[LDA] tin monosulfide (Pnma), (010)-oriented surface, t_film = 6.0 Å: E_vac − E_CBM = 4.48 eV; vs experiment: SnS (Pnma): electron affinity 3.65 eV (single crystal, 300 K, XPS and IPES)
[PBEsol] magnesium titanate, slab cut parallel to the (0001) plane, t ≈ 9 Å, outermost Mg atoms replaced with Ge: E_vac − E_CBM = 3.74 eV
[r2SCAN+rVV10] SnGeH, free-standing 2D crystal: E_vac − E_CBM = 4.70 eV
[PBE] lanthanum yttrium oxide (P3m1), (11-20)-oriented surface, t_film = 7.6 Å: E_vac − E_CBM = 1.35 eV
[HSE06@PBE] HfSnO4 (P21/m), (001) surface, 13.6 Å film: E_vac − E_CBM = 4.03 eV
[PBE0@PBE] cesium tin(IV) iodide (Fm-3m), (111)-oriented surface, t_film = 7.0 Å: E_vac − E_CBM = 4.68 eV
[PBEsol] calcium carbide (I4/mmm), (001)-oriented surface, t_film = 12.7 Å: E_vac − E_CBM = 4.57 eV
[PBEsol] CuSi2N3 (Cmc2_1), (110)-oriented surface, t_film = 14.2 Å: E_vac − E_CBM = 2.55 eV
[PBE+D4] CsCl-type potassium iodide, (110)-oriented surface, t_film = 15.4 Å: E_vac − E_CBM = 2.00 eV; vs experiment: KI (Fm-3m): electron affinity 1.1 eV
[LDA] SnSi5 (Imm2), (010)-oriented surface, 17.8 Å layer with hydrogen surface passivation: E_vac − E_CBM = 3.95 eV
[optB88-vdW] platinum disulfide (P-3m1), free-standing 2D crystal, 2 monolayers: E_vac − E_CBM = 4.76 eV
[MS2] BiSbSTe2 (R3m), free-standing 2D crystal, 3 monolayers (remark: doubtful): E_vac − E_CBM = 5.96 eV
[PBE] tin monoxide, free-standing 2D crystal (remark: doubtful: the cells may differ in a second way, such as a distortion that only some of them made, so their differences needn't come from the stated change): E_vac − E_CBM = 2.48 eV
[LDA] Zn2SSe (P63mc), (10-10) surface, 6.7 Å film: E_vac − E_CBM = 3.98 eV
[r²SCAN] sodium iodide (Fm-3m), (110)-oriented surface, t_film = 11.3 Å: E_vac − E_CBM = 1.92 eV; vs experiment: NaI (Fm-3m): electron affinity 1.5 eV
[LAK] WSSe (R3m), sheet, 2 layers (remark: doubtful): E_vac − E_CBM = 3.16 eV